At the rVV10 level, trigonal tantalum(IV) oxide (TaO$_{2}$) [P-3m1] shows a lowest zone-center optical phonon frequency (negative if imaginary) of 304.7 cm-1.